Calculated properties

formula, case, theory, remark, change in Gibbs free energy for reaction plus byproduct release to the gas at 1 bar per gaseous species and 25 °C [eV], change in Gibbs free energy for reaction plus byproduct release to the gas at 1 bar per gaseous species and 400 °C [eV], change in Gibbs free energy for reaction plus byproduct release to the gas at 1 bar per gaseous species and 900 °C [eV]
"hydrogenated amorphous silicon carbonitride (a-SiCN:H, 39 at.% H, Si36N22C28H54 cell)", "reaction Si-H + H2O → Si-OH + H2 of one molecule with one Si-H bond, reaction at Si having 1 Si–H, 1 Si–N and 2 Si–C bonds, cleaving a representative 1.49 Å bond to H that is coordinated to 1 Si", r2SCAN+rVV10, this method missed its lab check on reaction energies; the glass is a bond-switching model, -1.00, -0.86, -0.71